Calculated properties

BeTa4N5 (R3m); DFT (r2SCAN); volume 10.2 Å³/atom
(C4H6O2)(Br2) (C2/m); r²SCAN+D4; volume 14.5 Å³/atom